Computed values

crystal  space group  method  result
Hf₃FePd₁₂  P4/mmm, no. 123  DFT-r2SCAN  mean atoms-in-molecules (AIM) basin volume for Hf 12.3 Å^3; mean atoms-in-molecules (AIM) basin volume for Fe 11.3 Å^3; mean atoms-in-molecules (AIM) basin volume for Pd 16.6 Å^3
K₂PrI₅  Pnma, no. 62  r2SCAN+rVV10  mean atoms-in-molecules (AIM) basin volume for K 22.4 Å^3; mean atoms-in-molecules (AIM) basin volume for Pr 21.7 Å^3; mean atoms-in-molecules (AIM) basin volume for I 49.7 Å^3
TiVRhAl  F4̄3m, no. 216  DFT-r2SCAN  mean atoms-in-molecules (AIM) basin volume for Ti 10.1 Å^3; mean atoms-in-molecules (AIM) basin volume for V 13.1 Å^3; mean atoms-in-molecules (AIM) basin volume for Rh 25.4 Å^3; mean atoms-in-molecules (AIM) basin volume for Al 9.4 Å^3
ScCoB₄  Pbam, no. 55  DFT-r2SCAN  mean atoms-in-molecules (AIM) basin volume for Sc 9.1 Å^3; mean atoms-in-molecules (AIM) basin volume for Co 9.4 Å^3; mean atoms-in-molecules (AIM) basin volume for B 8.2 Å^3
BaIn₂As  P4mm, no. 99  r2SCAN+rVV10  mean atoms-in-molecules (AIM) basin volume for Ba 28.6 Å^3; mean atoms-in-molecules (AIM) basin volume for In 29.0 Å^3; mean atoms-in-molecules (AIM) basin volume for As 33.7 Å^3
Sr2Co(PO4)2  P21/c  r2SCAN+U  mean atoms-in-molecules (AIM) basin volume for Sr 17.2 Å^3; mean atoms-in-molecules (AIM) basin volume for Co 9.9 Å^3; mean atoms-in-molecules (AIM) basin volume for P 2.8 Å^3; mean atoms-in-molecules (AIM) basin volume for O 15.7 Å^3
La₃Ir₂Zn  Pnma, no. 62  DFT-r2SCAN  mean atoms-in-molecules (AIM) basin volume for La 24.1 Å^3; mean atoms-in-molecules (AIM) basin volume for Ir 31.5 Å^3; mean atoms-in-molecules (AIM) basin volume for Zn 17.5 Å^3
La₂Pd₂In  Cmmm, no. 65  DFT-r2SCAN  mean atoms-in-molecules (AIM) basin volume for La 23.1 Å^3; mean atoms-in-molecules (AIM) basin volume for Pd 24.1 Å^3; mean atoms-in-molecules (AIM) basin volume for In 32.7 Å^3
hexagonal BaH₂  -  DFT-r2SCAN  mean atoms-in-molecules (AIM) basin volume for Ba 26.4 Å^3; mean atoms-in-molecules (AIM) basin volume for H 12.4 Å^3
Mg₂Ir₆B  Fm3̄m, no. 225  DFT-r2SCAN  mean atoms-in-molecules (AIM) basin volume for Mg 4.9 Å^3; mean atoms-in-molecules (AIM) basin volume for Ir 18.4 Å^3; mean atoms-in-molecules (AIM) basin volume for B 5.0 Å^3
MnTi₄N₅  I4/mmm, no. 139  DFT-r2SCAN  mean atoms-in-molecules (AIM) basin volume for Mn 8.1 Å^3; mean atoms-in-molecules (AIM) basin volume for Ti 7.6 Å^3; mean atoms-in-molecules (AIM) basin volume for N 11.2 Å^3
Pd₁₂Ag₃Al  P4/mmm, no. 123  DFT-r2SCAN  mean atoms-in-molecules (AIM) basin volume for Pd 16.0 Å^3; mean atoms-in-molecules (AIM) basin volume for Ag 14.9 Å^3; mean atoms-in-molecules (AIM) basin volume for Al 6.8 Å^3
Ba₂Pd₄Ge₃Sb  P4̄m2, no. 115  DFT-r2SCAN  mean atoms-in-molecules (AIM) basin volume for Ba 24.7 Å^3; mean atoms-in-molecules (AIM) basin volume for Pd 21.7 Å^3; mean atoms-in-molecules (AIM) basin volume for Ge 19.8 Å^3; mean atoms-in-molecules (AIM) basin volume for Sb 24.2 Å^3
Ta₂CoB₂  P4/mbm, no. 127  DFT-r2SCAN  mean atoms-in-molecules (AIM) basin volume for Ta 12.2 Å^3; mean atoms-in-molecules (AIM) basin volume for Co 11.6 Å^3; mean atoms-in-molecules (AIM) basin volume for B 9.9 Å^3
Cs₂Tl₂Se₃  C2/m, no. 12  r2SCAN+rVV10  mean atoms-in-molecules (AIM) basin volume for Cs 39.1 Å^3; mean atoms-in-molecules (AIM) basin volume for Tl 31.1 Å^3; mean atoms-in-molecules (AIM) basin volume for Se 38.8 Å^3
In₃Sn₃Bi  P1̄, no. 2  DFT-r2SCAN  mean atoms-in-molecules (AIM) basin volume for In 26.4 Å^3; mean atoms-in-molecules (AIM) basin volume for Sn 28.6 Å^3; mean atoms-in-molecules (AIM) basin volume for Bi 31.6 Å^3
LaYZn₂As₂O₂  P4mm, no. 99  DFT-r2SCAN  mean atoms-in-molecules (AIM) basin volume for La 19.4 Å^3; mean atoms-in-molecules (AIM) basin volume for Y 14.3 Å^3; mean atoms-in-molecules (AIM) basin volume for Zn 14.0 Å^3; mean atoms-in-molecules (AIM) basin volume for As 28.4 Å^3; mean atoms-in-molecules (AIM) basin volume for O 13.3 Å^3
MgAg₂ZnGa₂  P2₁/m, no. 11  DFT-r2SCAN  mean atoms-in-molecules (AIM) basin volume for Mg 7.8 Å^3; mean atoms-in-molecules (AIM) basin volume for Ag 24.2 Å^3; mean atoms-in-molecules (AIM) basin volume for Zn 17.2 Å^3; mean atoms-in-molecules (AIM) basin volume for Ga 18.0 Å^3
FeCoIr₃  R3m, no. 160  DFT-r2SCAN  mean atoms-in-molecules (AIM) basin volume for Fe 10.2 Å^3; mean atoms-in-molecules (AIM) basin volume for Co 10.2 Å^3; mean atoms-in-molecules (AIM) basin volume for Ir 15.3 Å^3
Rb3GeSe3  C2/m  r2SCAN+rVV10  mean atoms-in-molecules (AIM) basin volume for Rb 29.7 Å^3; mean atoms-in-molecules (AIM) basin volume for Ge 17.2 Å^3; mean atoms-in-molecules (AIM) basin volume for Se 43.3 Å^3
Cs₂CuZnCl₆  I4/mmm, no. 139  r2SCAN+U+rVV10  mean atoms-in-molecules (AIM) basin volume for Cs 34.2 Å^3; mean atoms-in-molecules (AIM) basin volume for Cu 11.5 Å^3; mean atoms-in-molecules (AIM) basin volume for Zn 11.2 Å^3; mean atoms-in-molecules (AIM) basin volume for Cl 27.8 Å^3
Ti₆Pd₅Cu  Immm, no. 71  DFT-r2SCAN  mean atoms-in-molecules (AIM) basin volume for Ti 10.9 Å^3; mean atoms-in-molecules (AIM) basin volume for Pd 20.2 Å^3; mean atoms-in-molecules (AIM) basin volume for Cu 16.1 Å^3
Mn2Sn  Pnma  DFT-r2SCAN  mean atoms-in-molecules (AIM) basin volume for Mn 14.3 Å^3; mean atoms-in-molecules (AIM) basin volume for Sn 23.0 Å^3
Ca₂Ir₃In₅  Cmc2₁, no. 36  DFT-r2SCAN  mean atoms-in-molecules (AIM) basin volume for Ca 13.6 Å^3; mean atoms-in-molecules (AIM) basin volume for Ir 27.7 Å^3; mean atoms-in-molecules (AIM) basin volume for In 20.9 Å^3